First-principles data

| Formula | Symmetry | Functional | Remark | Result |
|---|---|---|---|---|
| MgZn2WN4 | #121 | SOGGA11 | doubtful | hole effective mass mh* harmonically averaged over directions 0.929 m0 |
| NbAl | P63/mmc | SCAN | - | atomic volume 17 Å³/atom |